1. thermal ALD of Ru on Ru(0001) from Ru(C2H5)Cp(CO)2, then O2, doses: 10 Pa for 2 s then 100 Pa for 10 s, with 5 s purges: a mean-field microkinetic model on RPBE//rev-vdW-DF2 (worse than guessing on published processes) (remark: this model missed its lab check; the model has no sink for the precursor's carbon, so any that stays limits growth; etching; that may be false, as this functional puts deposition too far uphill; etching may be this functional's error) net Ru growth per cycle (400 °C) -0.55 atoms/nm²